First-principles data

Formula & Symmetry & Case & Method & Remark & Surface formation energy [J m⁻²] & measured \\
\hline
Ti$_{2}$CSi & Pmc2$_{1}$, No. 26 & (0 1 0) surface plane, 9.4 Å slab & r2SCAN & - & 2.27 & - \\
NiAuSn$_{8}$ & C222, No. 21 & (0 1 0) surface plane, 11.4 Å slab & r2SCAN & doubtful: it includes the strain energy of another functional's geometry & 0.40 & - \\
LaIrP & I41md & (110) surface, 5.8 Å film & PBEsol & - & 1.23 & - \\
HfTiO$_{4}$ & P2/c, No. 13 & (0 0 1) surface plane, 5.1 Å slab & PET-OMAD-S+D3(BJ) (machine-learned potential) & - & 1.91 & - \\
rock-salt InN & Fm$\bar{3}$m, No. 225 & (0 0 1) surface plane, 4.6 Å slab & PBEsol & - & 0.92 & - \\
Ca$_{2}$Au$_{2}$Pb & P4/mbm, No. 127 & (1 0 0) surface plane, 4.0 Å slab & r2SCAN & doubtful: it includes the strain energy of another functional's geometry & 0.84 & - \\
beta-FeB & Pnma, No. 62 & (0 0 1) surface plane, 5.9 Å slab & PBEsol & - & 3.23 & - \\
Pd & - & (1 1 1) surface plane, 9.0 Å slab & LDA & doubtful: it includes the strain energy of another functional's geometry & 1.89 & Pd (fcc, Fm-3m): mean surface energy = 2.1 J/m² \\